Simulation summary

one W atom on free-standing monolayer 1H-WS2 with a vacancy of one W and three of its S neighbours (cut from the upper face) (where it lands from below) was studied in r²SCAN+rVV10, where its QTAIM charge of W equals 0.90 e, its atomic moment of tungsten by Hirshfeld analysis equals 0.00 μ_B, its net spin magnetization equals 0 μ_B, its shortest tungsten–sulfur distance equals 2.34 Å and its d_min(W-W) equals 2.98 Å.